HSE06+D3(BJ)//r²SCAN+rVV10 run on Mo_2 supported on non-terminated Si(100) with a p(2×2) buckled-dimer structure, most stable configuration found, no reaction with the surface (remark: the same calculation in r2SCAN+rVV10 missed its lab check; may include a change of the surface itself; rests on an intact structure that is metastable against reacting with the surface; the program warned about an electronic state) finished: energy gain per atom on clustering of isolated adatoms (positive if clustering is favourable) = 0.70 eV, ΔE for detaching one adatom to infinite separation on the surface = 1.39 eV, energy released per atom on forming the adsorbed cluster from free gas-phase atoms (positive if exothermic) = 4.45 eV
RPBE run on Co5 cluster adsorbed on clean TiN(100), most stable configuration found, no reaction with the surface (remark: the same calculation in r2SCAN+rVV10 missed its lab check) finished: energy gain per atom on clustering of isolated adatoms (positive if clustering is favourable) = 1.20 eV, ΔE for detaching one adatom to infinite separation on the surface = 2.09 eV, E_f/atom, referenced to the bulk metal = 1.29 eV, energy released per atom on forming the adsorbed cluster from free gas-phase atoms (positive if exothermic) = 3.06 eV, reaction energy for dissociation into adsorbed fragments of 3 and 2 atoms = 2.42 eV
rev-vdW-DF2 run on Mo_3 cluster on 1L-MoS2, most stable configuration found, no reaction with the surface (remark: the same calculation in r2SCAN+rVV10 missed its lab check; the flat form isn't level) finished: energy gain per atom on clustering of isolated adatoms (positive if clustering is favourable) = 1.77 eV, E_f/atom, referenced to the bulk metal = 3.28 eV, energy released per atom on forming the adsorbed cluster from free gas-phase atoms (positive if exothermic) = 3.48 eV
GGA-PBEsol run on 3-atom Ru cluster on Ru(0001), with a quarter layer of O in hcp hollows (2×2), most stable structure found, including reactions with the surface (remark: the same calculation in r2SCAN+rVV10 missed its lab check; it reacts with the surface, and a lower structure may well be missing) finished: energy gain per atom on clustering of isolated adatoms (positive if clustering is favourable) = 1.49 eV, E_f/atom, referenced to the bulk metal = 1.18 eV, energy released per atom on forming the adsorbed cluster from free gas-phase atoms (positive if exothermic) = 6.59 eV